| compound | symmetry | system | theory | remark | result | measured |
|---|---|---|---|---|---|---|
| Sr7GdMn8Se8O48 | P1 | - | r²SCAN+U | - | calculated density 4.79 g/cm3; ΔE vs. competing phases 145 meV/atom | - |
| K3Ca12Bi4Se3I3Br6 | Pm-3n | - | DFT-HSE06 | - | theoretical band gap 2.26 eV | - |
| irarsite (IrAsS) | P213 | (100)-oriented surface | DFT-r2SCAN | on (100), next to As and Ir | final-state energy for H2 dissociation onto adjacent sites (r2SCAN) -1.28 eV | - |
| Zn3P2S8 | P-4n2 | - | DFT-r2SCAN | - | shear modulus 22 GPa; Young's modulus of elasticity 57 GPa | - |
| Cu2BeSiSeS3 | Pc | - | DFT-HSE06 | - | total magnetic moment per atom 0.00 μ_B/atom | - |
| LaOs2B2 | P6222 | - | r²SCAN+rVV10 | - | volume 15.3 Å^3/atom | - |
| V7CH3Se14 | P3 | scheme: MBD-FI, parts: layers | HSE06+MBD-FI (on r²SCAN+rVV10's structures) | - | HSE06+MBD-FI exfoliation energy 12.7 meV Å⁻² | - |
| KLaTeO5 | Pnma | (210)-oriented surface | DFT-r2SCAN | - | ionization potential 5.91 eV | - |
| In3RhS6 | Fdd2 | - | rev-vdW-DF2 | - | calculated density 4.90 g/cm3; ΔE vs. competing phases 62 meV/atom | - |
| Ni16Ge15Bi | Pm | - | DFT-r2SCAN | - | bulk modulus K 140 GPa | - |
| AgZnTe2 | I-42d | - | DFT-r2SCAN | - | total magnetic moment per atom 0.00 μ_B/atom | - |
| Ba17Hf18N36 | P4mm | - | DFT-r2SCAN | - | shear modulus 41 GPa; Young's modulus of elasticity 109 GPa | - |
| ordered In0.5Ga0.5As | Pna21 | - | G0W0 with spin-orbit coupling | - | theoretical band gap 0.66 eV | In0.5Ga0.5As (alloy, F-43m): band gap = 0.81 eV |
| Pb5Ga6O14 | Cmc21 | - | DFT-HSE06 | - | theoretical smallest direct gap 2.98 eV | - |
| ordered Rb4Hf0.125Ti0.875O4 | P1 | (010)-oriented surface | DFT-r2SCAN | - | E_surf 0.47 J m⁻² | - |
| AcSCl | F-43m | - | r²SCAN+rVV10 | - | volume 28.9 Å^3/atom | - |